Simulation summary

formula	space group	functional	result
LaYIn6	P-6m2	DFT (r2SCAN)	electrons per atom (filled shells, La 5d) 2.5; band centre from the Fermi level (filled shells, La 5d) -2.22 eV; electrons per atom (filled shells, La 4f) 0.2; band centre from the Fermi level (filled shells, La 4f) -1.19 eV; electrons per atom (filled shells, Y 4d) 2.2; band centre from the Fermi level (filled shells, Y 4d) -2.14 eV
rhombohedral BaSr7MnFe7O24	R3m, #160	r2SCAN+U	electrons per atom (filled shells, Ba 5p) 5.9; band centre from the Fermi level (filled shells, Ba 5p) -10.11 eV; electrons per atom (filled shells, Mn 3d) 4.8; band centre from the Fermi level (filled shells, Mn 3d) -3.90 eV; electrons per atom (filled shells, Fe 3d) 5.6; band centre from the Fermi level (filled shells, Fe 3d) -5.96 eV
MgNb2Ru5B2	P4/mbm	DFT (r2SCAN)	electrons per atom (filled shells, Nb 4d) 4.0; band centre from the Fermi level (filled shells, Nb 4d) -2.68 eV; electrons per atom (filled shells, Ru 4d) 7.3; band centre from the Fermi level (filled shells, Ru 4d) -2.65 eV; electrons per atom (filled shells, B 2p) 2.4; band centre from the Fermi level (filled shells, B 2p) -4.27 eV
tetragonal Ag4SnF10	I4/m, #87	DFT (r2SCAN)	electrons per atom (filled shells, F 2p) 5.6; band centre from the Fermi level (filled shells, F 2p) -4.05 eV
orthorhombic HoAsS	Pnma, #62	DFT (r2SCAN)	electrons per atom (filled shells, Ho 5d) 2.0; electrons per atom (filled shells, As 4s) 1.7; band centre from the Fermi level (filled shells, As 4s) -10.95 eV; electrons per atom (filled shells, As 4p) 3.4; electrons per atom (filled shells, S 3p) 4.7; band centre from the Fermi level (filled shells, S 3p) -3.36 eV
Zr2GeSi	P21/m	DFT (r2SCAN)	electrons per atom (filled shells, Si 3p) 2.8; band centre from the Fermi level (filled shells, Si 3p) -3.79 eV
LaVO2(IO3)4·H2O	P21	DFT (r2SCAN)	electrons per atom (filled shells, H 1s) 0.4; band centre from the valence band top (filled shells, H 1s) -6.81 eV; electrons per atom (filled shells, I 5p) 2.2; band centre from the valence band top (filled shells, I 5p) -4.85 eV; electrons per atom (filled shells, O 2p) 4.9; band centre from the valence band top (filled shells, O 2p) -2.14 eV
monoclinic Zn4O(PO4)2	P21, #4	DFT (r2SCAN)	electrons per atom (filled shells, Zn 3d) 9.9; band centre from the valence band top (filled shells, Zn 3d) -4.45 eV; electrons per atom (filled shells, P 3p) 1.0; band centre from the valence band top (filled shells, P 3p) -5.81 eV; electrons per atom (filled shells, O 2p) 5.2; band centre from the valence band top (filled shells, O 2p) -3.47 eV
rhombohedral ordered Ba0.25Sr0.375Ca0.375	R32, #155	DFT (r2SCAN)	electrons per atom (filled shells, Ba 5p) 6.0; band centre from the Fermi level (filled shells, Ba 5p) -14.70 eV
trigonal HgGaPaBr6	P-31c, #163	r2SCAN+rVV10	electrons per atom (filled shells, Hg 5d) 10; band centre from the valence band top (filled shells, Hg 5d) -4.54 eV; electrons per atom (filled shells, Ga 4s) 1.9; band centre from the valence band top (filled shells, Ga 4s) -3.49 eV; electrons per atom (filled shells, Ga 4p) 0.9; electrons per atom (filled shells, Pa 6d) 2.6
cubic NiCo5Te8	F-43m, #216	DFT (r2SCAN)	electrons per atom (filled shells, Te 5p) 4.3; band centre from the Fermi level (filled shells, Te 5p) -3.66 eV
ZnFe3(P2O7)2	P21/c	r2SCAN+U	electrons per atom (filled shells, Zn 3d) 10; band centre from the valence band top (filled shells, Zn 3d) -6.35 eV; electrons per atom (filled shells, Fe 3d) 6.2; band centre from the valence band top (filled shells, Fe 3d) -3.55 eV; electrons per atom (filled shells, P 3p) 1.0; band centre from the valence band top (filled shells, P 3p) -6.96 eV